Computed values

| Crystal | Space group | Case | Theory | Remark | Result | lab value |
|---|---|---|---|---|---|---|
| Pb3CdSeTe3 | Cm, monoclinic | +3% biaxial strain in the (001) plane, other dimensions held | r²SCAN | - | mean distance to the closest neighbouring atom 3.030 Å; shortest center-to-vertex distance in the Cd coordination polyhedron 2.766 Å; maximum first-shell Cd–neighbour separation r_max 3.810 Å | - |
| Hf2Ru3N5 | I4/mmm, tetragonal | - | r²SCAN | - | density of states within about 0.2 eV of the Fermi energy 0.407 states/eV per atom; degree of spin polarisation around EF -41.41 % | - |
| Mo2PtNiSi2 | F-43m, cubic | - | PET-OMat-S (machine-learned potential) | - | volume per atom 15.9 Å^3/atom | - |
| Ni3In | P63/mmc | -2.4% uniaxial strain along [0001] | r²SCAN | - | volume per atom 12.6 Å^3/atom | - |
| Y3PBi2 | P-3m1, trigonal | - | r²SCAN | - | E_f -1.35 eV atom⁻¹ | - |
| Ta3AgAu2Zn6 | Cmmm, orthorhombic | - | r²SCAN | - | K0 148 GPa | - |
| indium orthoniobate | P2/c, monoclinic | +1.5% uniaxial strain along [010] | MN15-L | - | onset of the high-absorption region (α ≥ 10/μm) 4.458 eV; reflectance at 589 nm 14.79 %; refractive index at 589 nm 2.250; optical extinction coefficient at a wavelength of 589 nm 0.000; refractive index at 193 nm 2.044; optical extinction coefficient at a wavelength of 193 nm 1.346 | - |
| rock-salt strontium monoxide | Fm-3m, cubic | - | GW (G0W0 from HSE06) | - | computed electronic band gap 5.64 eV | band gap 5.7 eV |
| ZnBeSeTe | P3m1, trigonal | - | MACE-MPA-0 (machine-learned potential) | - | E_f -0.51 eV atom⁻¹ | - |
| Au2HgSiSe4 | Pmn2_1, orthorhombic | - | PET-OMAD-S (machine-learned potential) | - | VRH shear modulus G 11.57 GPa; E_Hill 31.31 GPa; VRH Poisson's ratio 0.353; longitudinal wave speed cL in a polycrystal 2.532 km/s; polycrystalline transverse sound velocity 1.206 km/s; ΘD (elastic) 139.1 K | - |
| BaZn2Si | P6_3/mmc, hexagonal | - | HSE | doubtful: it includes the strain energy of another functional's geometry | E_f -0.15 eV atom⁻¹ | - |
| La3RuSn | Fmmm | - | r²SCAN | - | density of states within about 0.2 eV of the Fermi energy 0.976 states/eV per atom | - |
| Ca4As2HBr | R-3m, rhombohedral | R-3m order with 20% unlike pairs | r²SCAN | doubtful: the cell's symmetry or starting geometry may have kept it from a lower structure | E_f -1.15 eV atom⁻¹ | - |
| Rb2TeCl4Br2 | I4/mmm | -0.8% uniaxial strain along [110] | r²SCAN | - | computed electronic band gap 2.38 eV | - |
| zinc indium selenide | R3m, rhombohedral | +3% biaxial strain in the (0001) plane, other dimensions held | rev-vdW-DF2 | - | energy relative to the unstrained structure 15.22 meV atom⁻¹; average in-plane normal stress (+ tensile, − compressive) 2.931 GPa | - |
| MgAg2Zn | P4/mmm, tetragonal | - | r²SCAN | - | computed electronic band gap 0.00 eV | - |